formula; system; functional; remark; result
bare (100) face of TiN; "reaction RuCp2 → C10H9Ru* + H* (by C-H scission, with the H going to the surface's N; RuCp2 = bis(cyclopentadienyl)ruthenium) at a full inhibitor layer of bis(dimethylamino)dimethylsilane (bound by SiMe2(NMe2)2 → SiC4H12N* + C2H6N*; 1.1 per nm²), less one molecule per cell,, 1.78 nm² cell"; r2SCAN+rVV10; -; "Bader charge of the reacting Ti atom at the transition state 1.86 e; Bader charge of the reacting N atom at the transition state -1.74 e; Bader charge of the reacting C atom at the transition state -0.44 e; Bader charge of the reacting H atom at the transition state 0.35 e"
clean anatase TiO2(101); etch step CHF3(g) → CHF2 (on 1 O and 1 Ti) + F (on 1 Ti) (CHF3 breaking its C-F bond), 1.16 nm² cell; r2SCAN+rVV10; -; "Bader charge of the reacting Ti atom at the transition state 2.38 e; Bader charge of the reacting O atom at the transition state -1.10 e; Bader charge of the reacting C atom at the transition state 1.70 e; Bader charge of the reacting F atom at the transition state -0.68 e"
bare C54-phase TiSi2(001); reaction Mo(NtBu)2(NMe2)2 → Mo(NtBu)(NMe2)2* + NtBu* (Mo(NtBu)2(NMe2)2 = bis(tert-butylimido)bis(dimethylamido)molybdenum), 1.57 nm² cell; r2SCAN+rVV10; "other bonds change too; the slab has a lower form"; "Bader charge of the reacting Ti atom at the transition state 1.55 e; Bader charge of the reacting Mo atom at the transition state 1.53 e; Bader charge of the reacting N atom at the transition state -1.21 e"
bare (100) face of TiC; reaction MoF6 → MoF4* + F* + F* (in which further bonds part too), 1.21 nm² cell; r2SCAN+rVV10; "other bonds change too; the saddle covers only part of the step; the saddle may be that of another motion"; "Bader charge of the reacting Ti atom at the transition state 1.90 e; Bader charge of the reacting Mo atom at the transition state 2.32 e; Bader charge of the reacting F atom at the transition state -0.72 e"